RPBE//rev-vdW-DF2 run on reaction SiH4* → SiH3* + H* on Ir(211) precovered with 1.6 hfac per nm², 1.82 nm² cell, hfac: hexafluoroacetylacetonate (remark: it may split as it lands; the saddle is mainly another motion than the bond's breaking; a reactant or product has no intact minimum; the reactant is unbound in this method, so this means little) finished: forward activation barrier from the adsorbed reactant = 0.77 eV
transition-state theory with Eckart tunneling on ωB97M-V//ωB97X-D3(BJ) run on the gas-phase protolysis Ti(CH3)Cl3 + N2H4 → Ti(NH2NH)(CH3)Cl2 + HCl (remark: this method missed its lab check on rates) finished: log10 of the fraction of collisions leading to reaction at 100 °C (high-pressure limit) = -6.4, log10 of the fraction of collisions leading to reaction at 200 °C (high-pressure limit) = -6.2, log10 of the fraction of collisions leading to reaction at 300 °C (high-pressure limit) = -6.1, log10 of the fraction of collisions leading to reaction at 400 °C (high-pressure limit) = -5.9
HSE06 ΔSCF on r2SCAN+rVV10 geometries run on α-cristobalite SiO2(101) with 4.9 single silanols per nm², Si atom (in C3H9ClSbSiTe; bonded to 3 C and Te) of the adsorbed product of the step O-SbCl2* + Te(SiMe3)2 → O-SbCl(Te(SiMe3))* + SiMe3Cl (earlier: SbCl3 binds at O-H and loses Cl as HCl), coverage 0.61 per nm² (remark: not checked against measurements; the product may have lower forms; less sure, as electrons probably drifted into a level that the hole pulls down) finished: core-level Si 2p3/2 binding-energy shift (relative to Si bonded to 3 C and Te in gaseous Te(SiMe3)2) = -0.11 eV
optB88-vdW on rev-vdW-DF2 geometries run on (111) face of bare gold, ordered monolayer of the carboxylic acid C7H5F9O2 (R-COOH → RCOO* + ½ H2, R = 1H,1H,2H,2H-perfluorohexyl), molecular coverage 2.75 nm⁻², 1 per periodic cell (remark: not checked against measurements; noisy by about 0.05 eV; without the herringbone reconstruction) finished: φ (uncoated substrate) = 5.49 eV
RPBE run on TiAl [P4/mmm, #123], L1_0 structure, equibiaxial tension in the (001) plane, stress-free along the normal (remark: not checked against measurements; in r2SCAN an instability sets in before the peak) finished: theoretical biaxial strength at the first true-stress peak = 8.47 GPa, biaxial ε_eng at σ_peak = 9 %
DFT-HSE06 run on A-type La2O3, N_{O}–Si_{La} center, charge -1, spin 1/2, on the O site with 4 La at a mean 2.39 Å, about C1 symmetry, nucleus: La with 7 O at 2.33 to 2.85 Å, 3.76 Å from the atom with the most spin (remark: this charge is never the stable one; the cell is far too small for this state) finished: local spin population from Voronoi analysis = 0.118 electrons, spin-up minus spin-down s occupation in the atom's PAW sphere = 0.002 electrons, p-orbital spin population in the atom's PAW sphere = 0.004 electrons, d-projected spin magnetization within the atom's PAW sphere = 0.050 electrons, atomic f spin population ρf (PAW sphere) = 0.008 electrons
PBEsol on HSE06 geometries run on SiO2 on the polar faces of 4H-SiC (model 4), C dangling bond (backed by three C, a C on a Si site of the top layer) with P in place of the C (charge +1; spin moment 1 μB; 0.8 Å into the 4H-SiC from the interface at the Si face (0001) of 4H-SiC; nearest its centre are P at 0.0 Å, C at 1.8 Å and C at 1.8 Å) in a stack (remark: atoms' shifts narrowly missed their lab check; one small model of the interface) finished: defect-induced C 1s BE shift without final-state effects (mean of 3 atoms 1.8 Å from the defect center) = 0.75 eV, defect-induced Si 2p BE shift without final-state effects (mean of 3 atoms 3.0 Å from the defect center) = 0.70 eV, defect-induced initial-state C 1s core-level shift for one atom 3.1 Å from the defect center = 0.67 eV, defect-induced Si 2p BE shift without final-state effects (mean of 6 atoms 3.1 Å from the defect center) = 0.54 eV, defect-induced O 1s BE shift without final-state effects (mean of 2 atoms 3.4 Å from the defect center) = 0.47 eV, defect-induced initial-state O 1s core-level shift for one atom 3.5 Å from the defect center = 0.44 eV
DFT-PBEsol run on otherwise H-terminated Si(111), band of the bend of SiH bonded to three Si (2 modes per cell) beside the reacting site before the step SiH2Cl2(g) → SiH2Cl* + Cl* (at two neighbouring top atoms (bare Si and bare Si)), in-plane cell area of 1.2 nm² finished: harmonic band position averaged over modes with intensities as weights = 591 cm-1